Crystal & Space group & System & Theory & Remark & Result \\
\hline
tetragonal WNbMoAl & P4mm, #99 & - & HSE06 & doubtful & ⟨v$_{F}$⟩ 3.765 10⁵ m/s \\
orthorhombic GeAsSe & Pnna, #52 & -1.5% biaxial strain in the (001) plane & DD-PBE0 & - & computed electronic band gap 2.3 eV \\